When the F-Al pair (FO–AlHf) in hafnium(IV) oxide (space group Pca2$_1$, orthorhombic) (charge -1, spin 1/2, on the O site with 3 Hf at a mean 2.10 Å, about C1 symmetry, nucleus: Hf with 7 O at 2.05 to 2.28 Å, 3.24 Å from the atom with the most spin) is calculated with PBEsol on HSE06 geometries (remark: this charge is never the stable one; the electron may be partly the host's own), the ∫(ρ↑ − ρ↓) dV over the atom's Voronoi cell is 0.195 electrons.